hydroxylated monoclinic HfO2(-111), with 2.3 terminal OH and 2.3 bridging OH per nm², F atom (bonded to Ti; accepting an H bond from O; one of 2 alike) of intact adsorbed TiF4, coverage 0.76 per nm²
functional: r²SCAN ΔSCF on r²SCAN+rVV10 geometries
remark: its lab check passed, but had no case like this
F 1s binding energy (referenced to the vacuum level of the adsorbate-free surface, calibrated to one measured line): 689.79 eV